Computed values

r²SCAN+rVV10 run on Si(100)-(2×1):H with one H bonded to each Si of every dimer, band of the Si-Si stretch of Si bonded to C, two O and Si (mixed with the motion of the slab's own bonds; one mode per cell) at the reacting site after the step Si-H* + Si(nPr)(OMe)3 → Si-Si(nPr)(OMe)2* + MeOH, 1.2 nm² cell (remark: not checked against measurements; this method's intensities are noisy on Si and Ge, and weak ones by twofold or more; the product may have lower forms) finished: infrared intensity I_⊥ (per cell, field perpendicular to the surface plane) = 8.4 km/mol